OH-terminated α-cristobalite SiO2(101) with 4.9 single Si-OH groups per nm², gain peak (mostly the umbrella of CH3 bonded to C) in the infrared difference spectrum (after less before, reacting groups only, field normal to the surface, 20 cm-1 line width) of the step O-SiMe3* + SiH2(NEt2)2 → O-SiH2(NEt2)* + SiMe3(NEt2) (earlier: SiMe3(NMe2) binds at O-H and loses NMe2 as HNMe2), 1.6 nm² cell by r²SCAN+rVV10 (remark: not checked against measurements; the product may have lower forms) → IR intensity gain per cell, expressed as a single line of equal peak height 21 km/mol
hydroxylated β-Ga2O3(010), with 5.8 terminal OH and 5.8 bridging OH per nm², surface O atom (bonded to H and Ga, and to Ga of the adsorbate; 0.3 Å below the adsorbate-free surface's top heavy atom) beside the adsorbed product of the step O-GaEt2* + H2O → O-GaEt(OH)* + C2H6 (earlier: GaEt3 binds at O-H and loses Et as C2H6), coverage 0.73 per nm² by r²SCAN+rVV10 (remark: the product may have lower forms) → d(O–H) 0.96 Å, d(O–Ga) 1.96 Å, surface–adsorbate O–Ga bond length 1.96 Å
gaseous HfF4(py), name: tetrafluoro(pyridine)hafnium by binary-encounter-Bethe (BEB) theory on G0W0 levels//ωB97X-D3(BJ) (remark: not checked against measurements) → total ionization cross section at an incident electron energy of 100 eV 20.5 Å², total ionization cross section at an incident electron energy of 200 eV 17.6 Å², total ionization cross section at an incident electron energy of 500 eV 11.0 Å², total ionization cross section at an incident electron energy of 1000 eV 6.86 Å²
α-AlF3(01-12) with a single AlF3 ad-unit, reaction Al* + 3 F* + Hacnac(g) → AlF2(acnac)(g) + HF(g) (acnac = 4-iminopent-2-en-2-olate) at the added Al atom (originally bonded to 5 F), 1.92 nm² cell by ωB97M-V//r²SCAN+rVV10 (remark: r2SCAN+rVV10 missed its lab check on which materials etch) → overall ΔE per removed atom 2.25 eV
AlN, hafnium–germanium defect pair (Hf_Al–Ge_Al), charge 0, atom: Ge with 3 N at 1.97 to 1.98 Å, part of the defect by HSE06 ΔSCF on r²SCAN geometries (remark: such values missed their lab check) → Ge 2p core-level shift with respect to Ge_Al in the +1 charge state -1.77 eV
β-Si3N4 [P63/m], Ge on Si's site next to P on Si's site, net spin 1 μB at charge -2 and 0 μB at charge -3 by DFT-r2SCAN (remark: it has rearranged away from the named sites; one charge is never the lowest (negative U); the pair isn't bound at some charges; such values missed their lab check) → 0 K emission peak width (FWHM) for capture of a VBM hole by the -3 charge state 0.63 eV
MgO(100) surface without adsorbates, one impact of a neutral 5 eV H atom, incident along the normal, on a line that passes 1.09 Å from O at the top and 1.11 Å from Mg at the top, slab at 0 K, depths below the host's highest atom, negative above it by r²SCAN molecular dynamics (remark: the total energy wasn't well conserved; one trajectory, not a mean) → kinetic energy (KE) of the bombarding particle after 11.9 fs 1.69 eV, kinetic energy (KE) of the bombarding particle after 15.4 fs 0.82 eV, kinetic energy (KE) of the bombarding particle after 55.2 fs 0.39 eV, kinetic energy (KE) of the bombarding particle after 106.2 fs 0.33 eV, kinetic energy (KE) of the bombarding particle after 156.6 fs 0.12 eV, kinetic energy (KE) of the bombarding particle after 217.4 fs 0.30 eV
reaction C2* → 2 C* on Al/Co-terminated CoAl(110) precovered with 14.3 Al per nm², 0.91 nm² cell by harmonic transition-state theory on optB88-vdW//rev-vdW-DF2 (remark: the same calculation in rev-vdW-DF2 missed its lab check on clean surfaces' barriers; an adsorbed state may be short-lived; the barrier may be too high, as the path starts above the reactants' lowest state; the surface itself rearranges) → log10(kf/s⁻¹) at 200 °C 3.9, log10(kf/s⁻¹) at 300 °C 5.4, log10(kf/s⁻¹) at 400 °C 6.6
a rearranged form of fluorinated wurtzite ZnO(10-10), with F, after adsorbing 1.5 HF per nm², 1.34 nm² cell by rev-vdW-DF2//r²SCAN+rVV10 (remark: a rebuilt layer, which a real surface needn't reach) → shift of the vacuum level from the unmodified surface, relative to the potential deep in the slab -0.23 eV
hexagonal HfB2 [P6/mmm], iridium diffusing by the vacancy mechanism, on Hf's site, paired with a vacancy of Hf by optB86b-vdW on r²SCAN geometries (remark: the same calculation in r2SCAN missed its lab check; may not be converged with the cell's size) → activation energy of diffusion at a fixed vacancy concentration 4.38 eV
amorphous In-Ga-Zn oxide (In:Ga:Zn = 4:1:1), In atom (with a share of the trapped electrons; neighbours O at 2.11, 2.12, 2.17 and 2.17 Å; nearest metal In at 2.94 Å; 1.87 Å from the defect) at an O vacancy (charge 0; the missing O was bonded to 2 In and 1 Ga; nearest metals In at 1.3 Å, In at 1.9 Å, Ga at 2.6 Å, Zn at 3.1 Å and In at 3.9 Å) by DFT-r2SCAN (remark: such values missed their lab check, which had only other elements; a learned potential made the glass) → nuclear quadrupole interaction constant C_Q(¹¹⁵In) 165 MHz, asymmetry ηQ of the quadrupole coupling tensor 0.63
amorphous indium gallium zinc oxide with an atomic ratio of In:Ga:Zn = 1:1:2, O atom (bonded to 3 In and 1 Zn; to 3 In without the defect; 3.89 Å from the defect) at interstitial H (charge -1; as a hydroxyl; nearest metals Ga at 2.3 Å, Ga at 2.4 Å, In at 2.8 Å, In at 2.8 Å and Zn at 2.9 Å) by HSE06 on r²SCAN geometries (remark: such values missed their lab check; a learned potential made the glass; it may ionize in a larger cell; metals trap two of the electrons, and in HSE06 such forms are almost never as stable as charge +1; includes a lasting rearrangement of the glass; the sign means little, as η is near 1) → ¹⁷O C_Q 3.48 MHz
planar-constrained hexagonal h-GaN with 16.7% of the cations replaced by Sr and 16.7% by Sn, stress-free, one quasi-random Ga32Sr8Sn8N48 cell by DFT-PBEsol (remark: not checked against measurements) → unit-cell dimension a 3.521 Å, unit-cell parameter c 4.872 Å
the reaction Ir(C2H4)2(acac)* → Ir(C2H4)2* + acac* on Ir(111) precovered with 6.2 CH3 per nm², 1.61 nm² cell, acac: acetylacetonate by RPBE//rev-vdW-DF2 (remark: it binds differently on the clean surface) → coverage-induced shift of the transition-state energy from its clean-surface value, both relative to the gas phase 4.36 eV
vacancy of Pt beside an adatom of H in free-standing monolayer 1T-PtSe2 by DFT-HSE06 (remark: depends on the cell's size; the same atoms are lower as another defect; a hybrid suits the metal reservoir poorly; a lower bound, as the guest's own compounds aren't counted; not checked against measurements) → E^f(q = 0) at the Pt-rich limit, H chemical potential set by gaseous H2 3.63 eV, E^f(q = 0) at the Se-rich limit, H chemical potential set by gaseous H2 2.08 eV
GaAs, fluorine replacing arsenic, net spin 0 μB at charge +2 and 1 μB at charge +1 by r²SCAN + one-dimensional multiphonon theory with HSE06 coupling (remark: one charge is never the lowest (negative U); other routes probably dominate; such values missed their lab check badly, and real capture can be far faster) → direct multiphonon electron capture cross-section at 300 K, charge state +2 2.7e-13 cm²